Calculated properties

r2SCAN gives BaHg₂As₂ (space group I4₁/amd) a shear modulus of 12 GPa and a Young's modulus of 31 GPa.

Boltzmann equation in r2SCAN gives Li₅BaYCdBiSb₃ (space group P3m1) (temperature: 300) a mean lattice thermal conductivity at 300 K by the Boltzmann equation in r2SCAN of 1.08 W/(m K), a lattice thermal conductivity in its worst direction at 300 K by the Boltzmann equation in r2SCAN of 0.79 W/(m K), a ratio of the best direction's lattice thermal conductivity to the worst's at 300 K by the Boltzmann equation in r2SCAN of 1.54, a mean width of the phonons, as a share of their frequency, at 300 K by the Boltzmann equation in r2SCAN of 5.68 % and a share of the lattice thermal conductivity that is tunnelling between modes at 300 K by the Boltzmann equation in r2SCAN of 15.85 %.

r2SCANh gives Ta₂V₄O₉ (space group P-3c1) a largest atomic moment of 2.02 μB, a magnetisation of 0.00 T and a lead of parallel spins over the best other order of -234 meV per magnetic atom.

r2SCAN predicts that ZrTaPt₂Zn₂ (space group Pmmn) has a formation energy of -0.69 eV per atom.

r2SCAN+rVV10 predicts that 6R-TaS₂ (remark: the magnetic order is undecided) has a net magnetic moment of 0.00 μB per atom.

r2SCAN gives LuHf₃Be₄Ge₃Si (20-21) (space group P-6m2) a surface energy of 1.77 J/m².

r2SCAN gives the (112) surface of CoNiSi (space group C2/m) a work function of 4.70 eV.

r2SCAN+DMFT at 600 K with a fixed double counting, paramagnetic, with an assumed rate for phonons predicts that K₃Ba₄Mn₁₂Ga₄As₁₆ (space group P-3m1) (double counting: fixed, bands: r2scan, kelvin: 600) has a resistivity at 600 K by DMFT of 2189 μΩ cm and a paramagnet's Seebeck coefficient at 600 K by DMFT of 103 μV/K.